First-principles data

Ag5 Hg2 In5 O48 S12 (P2), (001) surface by r²SCAN (remark: may be polar) → E_surf 0.44 J m-2
Nb1 S14 V7 (P3̄), (123̄1) surface by r²SCAN → E_surf 0.51 J m-2
Al2 O5 Si1 (C2/c), (112̄) surface by r²SCAN → E_surf 1.64 J m-2
Cu₃VO₄ (copper(I) vanadate) (I4̄2m), (213) surface by r2SCAN+rVV10 (remark: perhaps lowered by a distortion) → E_surf 0.72 J m-2
N17 Nb5 O4 Ti14 (P1̄), (31̄2) surface by r²SCAN → E_surf 1.37 J m-2
Au1 B1 Ge30 Ni24 Pt7 Si1 (P1), (001) surface, NM calculation by r²SCAN → E_surf 1.27 J m-2
B1 Ca3 O3 Sb1 (P6₃/mmc), (112̄4) surface by r²SCAN → E_surf 0.94 J m-2
C1 La2 Ni1 (Cmcm), (041) surface, NM calculation by DFT-LDA → E_surf 1.09 J m-2
Al1 Co3 Ta2 (P6₃/mmc), (101̄0) surface by r²SCAN → E_surf 2.79 J m-2
N10 Na1 Sc7 Zr2 (R3m), (0001) surface by DFT-LDA → E_surf 1.18 J m-2
Ca2AlNbO6 (R3), (10-14) surface by r²SCAN → E_surf 1.10 J m-2
Bi4 Pb3 Pd3 (I4̄3d), (310) surface by r2SCAN+rVV10 → E_surf 0.60 J m-2
As4 Mn5 (P4̄3m), (310) surface by r²SCAN → E_surf 0.77 J m-2
YPtAlO5 (Pbam), (100) surface by r²SCAN → E_surf 1.36 J m-2
F24 P8 Pt1 Ru1 (Cmm2), (021) surface by r2SCAN+rVV10 → E_surf 0.11 J m-2
half-Heusler ScAuSn, (331) surface by r²SCAN (remark: may be polar) → E_surf 1.45 J m-2